DFT results

Task: estimate the r2SCAN+rVV10 and r2SCAN result for Zn(NH₃)CO₃ (Pna2₁).
Answer: frequency of the strongest Raman-active phonon 3368 cm⁻¹, percentage of the total Raman spectral area in the strongest line 21, Raman efficiency (strongest line) 65 ×10⁻⁹ per cm per sr, Raman efficiency summed over all modes 300 ×10⁻⁹ per cm per sr and average electronic dielectric constant 2.45